Computed values

ωB97M-V/C-PCM//B3LYP-D4 gives the aqueous cleavage of the Si-C bond of Si(OH)3-C≡CH (a cluster model of a low-k film, as made or after a plasma) by F⁻ (3 further explicit waters, etchant at 1 mol/L, an alternative to the lowest path found, associative path) (remark: this method missed its lab check) a maximum Gibbs energy rise from the reactants or any minimum to a later transition state at 25 °C of 44.3 kJ mol⁻¹. LAK predicts that barium bismuth antimonide (Ba<sub>2</sub>BiSb<sub>2</sub>) (Immm) (r2SCAN structure, axes a < b < c) (remark: without dispersion, so weakly bound layers or chains may lie too far apart) has a mean Fermi velocity v<sub>F</sub> of 7.69 ×10⁵ m/s. PBEsol ΔSCF on r²SCAN+rVV10 geometries gives a C atom (in C5HF6O2; bonded to H and 2 C) of reacted hexafluoroacetylacetone (enol) (split into C5HF6O2 (on Hf) and H (on O)) on amorphous HfO2 with 6.7 OH per nm² (coverage 0.84 per nm²) (remark: not checked against measurements; one small patch, and a learned potential made the glass; other products may be lower) a C 1s XPS chemical shift with respect to gaseous hfacH (C bonded to H and 2 C) of -2.48 eV. r²SCAN+rVV10 predicts that one Y atom on free-standing monolayer h-BN with a six-atom hole (one ring) whose 6 rim atoms each carry one H (where it lands) (remark: this method missed its lab check) has a vertical distance from the sheet midplane of 1.26 Å. PBE0-D3(BJ)//ωB97X-D3(BJ) gives gaseous Zn(NH2)2 (name: diamidozinc) (remark: not checked against measurements) a vertical ionization potential of 8.85 eV and an adiabatic ionization potential of 8.38 eV. HSE06 on r²SCAN+rVV10 geometries predicts that tetragonal (P42/nmc) Hf0.5Zr0.5O2 with Gd on 6.25% of the cation sites, Ge on 3.12% of the cation sites and compensating vacancies on 1.56% of the O sites (stress-free, one quasi-random Zr15Hf14Gd2GeO63 cell) (remark: not checked against measurements; 4f levels left out) has a computed energy gap (counting any defect levels) of 5.80 eV. transition-state theory on r²SCAN+rVV10 predicts that the reaction P-O + H2 → P-H + H-O of one molecule with one P-O bond in Si<sub>28</sub>B<sub>6</sub>P<sub>4</sub>O<sub>75</sub> model of BPSG with three B and two P for every 14 Si (at one 1.56 Å bond picked as typical, with the attacked P bonded to 4 O, and the leaving O to 1 P and 1 Si at an angle of 147° to the bond) (remark: not checked against measurements; the glass is a bond-switching model; the highest of 2 saddles; the H passes by way of another atom; a higher saddle may lie on the way; no tunnelling or back reaction) has a log₁₀ A (pre-exponential factor A in s⁻¹, with zero-point correction, 25 °C) of 8.8, a lg k at 400 °C (rate constant k in s⁻¹, reactant molecule already beside the bond) of -8.4, a log10 of the rate in s⁻¹, normalized per bond, at the equilibrium gas loading for 1 bar and 400 °C of -10.6, a log₁₀ A (pre-exponential factor A in s⁻¹, with zero-point correction, 400 °C) of 8.9, a lg k at 900 °C (rate constant k in s⁻¹, reactant molecule already beside the bond) of -1.2 and a log10 of the rate in s⁻¹, normalized per bond, at the equilibrium gas loading for 1 bar and 900 °C of -3.4. r2SCAN predicts that substitutional Cl on the C site (Cl<sub>C</sub>) in zincblende SiC (in its lowest form at each charge) (remark: not checked against measurements) has a relaxation volume (charge state +1, electron reservoir at the VBM) of 11.2 Å³, a relaxation volume (charge state +1, electron reservoir at the CBM) of 10.7 Å³, a strain derivative of the defect formation energy, dE_f/dε, for biaxial tension in the (001) plane, q = +1, E<sub>F</sub> at the VBM of -214 meV/% and a strain derivative of the defect formation energy under uniaxial tension along [110], charge state +1, Fermi level at the VBM of -114 meV/%.